DFT results

We ran LAK on r²SCAN geometries on an O atom (bonded to 1 In, 1 Ga and 1 Zn; 2.62 Å from the defect) at an O vacancy holding two H (charge 0; as two H on metals; the missing O was bonded to 2 In, 1 Ga and 1 Zn; nearest metals Ga at 1.7 Å, Zn at 2.1 Å, In at 2.5 Å, In at 2.8 Å and Ga at 2.9 Å) in low-density a-InGaZnO₄ (ρ = 5.53 g/cm³) (remark: such values missed their lab check; a learned potential made the glass) and found that its ¹⁷O quadrupolar coupling constant C_Q is 4.43 MHz.